* Ti₂NiZn in P4mm: r²SCAN shear modulus 54.6 GPa, elastic modulus (E) 145 GPa, lateral contraction ratio ν 0.33, crystal density 6.40 g/cm³, bulk modulus (K) 140 GPa, universal anisotropy factor AU 1.8
* Yb8Cl17 in C2/c: r²SCAN Yb–Cl nearest-neighbor distance 2.70 Å
* TiMo2CoP4 in P-3m1: r²SCAN position of the reflectivity dip 650 nm, reflectance at the local minimum of the reflection spectrum 46 %
* Ba₃In₂ in C2/c: r²SCAN unscreened Drude ħω_p 1.53 eV, minimum unscreened ħω_p over polarizations 1.35 eV, position of the lowest plasmon resonance 8.77 eV, plasmonic FOM (−Re ε/Im ε) at 633 nm 0.03, opaque-surface solar absorptance α_sol 50 %, visible light transmission (VLT) through a 10 nm film 40 %
* Y₆GeP₂S₃ in C2/m: r²SCAN L* 58, CIELAB red-green coordinate a* 2, CIE 1976 b* coordinate -1, C* value in CIELAB color space 2
* CsCuH₂F₈ in C2/m: r²SCAN Eg (r2SCAN, no SOC) 1.13 eV
* Ca3Zn2Ga in P4/mmm: r²SCAN absorptive part of the interband relative permittivity at 3 eV 6.1, absorptive part of the interband relative permittivity at 5 eV 4.6
* NaZnHf₂F₁₁ in C2/m: r²SCAN cohesive energy with SOC 5.28 eV atom⁻¹
* Mo₂Ni₆Cu in P4₂/mnm: r²SCAN formation energy 0.0 eV atom⁻¹
* Pb₇Br₂F₁₂ in P6̄: r²SCAN formation energy -2.4 eV atom⁻¹
* K₄ZrS₄ in P1̄: r2SCAN+rVV10 shifted to the HSE06 gap long-wavelength refractive index 1.89, ion-clamped dielectric constant 3.57, n at 589 nm 1.96, long-wavelength Δn 0.036, birefringence Δn at 589 nm 0.043, V-number 16
* Y₃CuGa₃Ge₂ in P6̄2m: r²SCAN shear modulus 45.5 GPa, elastic modulus (E) 116 GPa, lateral contraction ratio ν 0.27, crystal density 6.45 g/cm³, bulk modulus (K) 84.4 GPa, universal anisotropy factor AU 0.68
* BaRu₄Ge₄ in I4/m: r²SCAN absorptive part of the interband relative permittivity at 0.5 eV 34, absorptive part of the interband relative permittivity at 0.75 eV 40, absorptive part of the interband relative permittivity at 1 eV 34, absorptive part of the interband relative permittivity at 1.25 eV 19, absorptive part of the interband relative permittivity at 1.5 eV 20, absorptive part of the interband relative permittivity at 2 eV 18
* Ba₂MgAg₃Zn₄ in P4̄m2: r²SCAN unscreened Drude ħω_p 4.63 eV, minimum unscreened ħω_p over polarizations 3.73 eV, position of the lowest plasmon resonance 8.66 eV, plasmonic FOM (−Re ε/Im ε) at 633 nm 1.4, opaque-surface solar absorptance α_sol 26 %, visible light transmission (VLT) through a 10 nm film 39 %
* BaMg2Ag2Ga2 in R-3m: r²SCAN shear modulus 20.1 GPa, elastic modulus (E) 53.0 GPa, lateral contraction ratio ν 0.32, crystal density 5.51 g/cm³, bulk modulus (K) 47.7 GPa, universal anisotropy factor AU 3.3
* Co₅PdPt₆ in Cmmm: r²SCAN size of the spin moment per cobalt atom with spin-orbit interaction included 2.23 Bohr magnetons, size of the spin moment per palladium atom with spin-orbit interaction included 0.29 Bohr magnetons, size of the spin moment per platinum atom with spin-orbit interaction included 0.37 Bohr magnetons, net spin magnetisation including spin-orbit coupling 13.02 μB per formula unit
* Rb4Y3NpS8 in R-3m: r2SCAN+rVV10 principal component of the electric field gradient at the yttrium site 2.34 ×10²¹ V/m², Y-site field-gradient asymmetry parameter 0.13
* Fe7SnN2 in P4/mmm: r²SCAN mean net atomic charge of Fe from Bader analysis 0.45 e, mean net atomic charge of Sn from Bader analysis -0.05 e, mean net atomic charge of N from Bader analysis -1.53 e
* Na₂PaPo₃ in C2/m: r2SCAN+rVV10 mean net atomic charge of Na from Bader analysis 0.85 e, mean net atomic charge of Pa from Bader analysis 1.82 e, mean net atomic charge of Po from Bader analysis -1.17 e
* Hf2FePtSb2 in I-42d: r²SCAN volume 20 Å^3/atom
* Na3Ba2EuBiSb2 in Amm2: r2SCAN+rVV10 spontaneous magnetization 0.27 T
* Mn₂GeSe₄ in I4̄: r2SCAN+rVV10 shifted to the HSE06 gap ordinary refractive index at 589 nm 2.90, n (E ∥ c, λ = 589 nm) 2.93
* AgB₁₂H₁₂ in P1̄: r2SCAN+rVV10 net magnetization 0.0 μ_B/atom
* Na2Fe(PO4)F in Pbcn: r2SCAN+U electron effective mass along the a axis 4.1 mₑ, me*[001] 5.1 mₑ, electron effective mass along the b axis 5.3 mₑ
* C₁₂H₂₂Co₅O₁₄ in P1̄: r2SCAN+rVV10 hull distance 88 meV atom⁻¹, E_coh 4.65 eV atom⁻¹, crystal density 2.44 g/cm³
* Na3Ba2US6 in C2/m: r2SCAN+rVV10 net magnetization 0.0 μ_B/atom
* Fr2Sr2BiSb in P4mm: r2SCAN+rVV10 hole effective mass in the ab plane 3.1 mₑ, c-axis hole mass mh,c 0.59 mₑ
* CaYRh2 in P4/mmm: r²SCAN absorptive part of the interband relative permittivity at 3 eV 7.9, absorptive part of the interband relative permittivity at 5 eV 8.0
* AlPO4 in Ima2: r²SCAN P–O nearest-neighbor distance 1.52 Å, Al–O nearest-neighbor distance 1.72 Å
* CaMg₂BiN in P4/mmm: r²SCAN opaque-surface solar absorptance α_sol 64 %, visible light transmission (VLT) through a 10 nm film 42 %, width of the photon-energy range with hyperbolic dispersion 0.00 eV, average interband dielectric loss factor ε″ over the 800–2500 nm band 5.5
* LaCoSi₂ in R3̄m: r²SCAN avg. Bader vol. (La) 22.6 Å^3, avg. Bader vol. (Co) 15.4 Å^3, avg. Bader vol. (Si) 16.9 Å^3
* Co₄ZnGe₂ in R3̄m: r²SCAN germanium 4p occupation number per atom 3.2, occupied Ge 4p band centre relative to EF -4.23 eV